Simulation summary

Q: What does r2SCAN with HSE06 band edges give for Au on Zr's site in monoclinic ZrO2 (space group P21/c) (with the pure elements as reservoirs) (remark: not checked against measurements)?
A: The formation energy with Fermi level in mid gap is 11.57 eV and the most stable charge with Fermi level in mid gap is -1 e.

Q: What does RPBE on r2SCAN+rVV10 geometries give for one Mg atom on unsupported monolayer h-BN with a hole formed by removing one N and its three neighbours, its 6 rim atoms each bonded to one H (remark: the same calculation in r2SCAN+rVV10 missed its lab check)?
A: The binding energy (at its deepest site, against the free atom, positive if bound) is -0.04 eV, the energy relative to the free atom (at the transition state for passing through) is 2.05 eV, the energy relative to an adatom on the pristine sheet (at its deepest site) is -0.01 eV and the energy relative to an adatom on the pristine sheet (at the transition state for passing through) is 2.00 eV.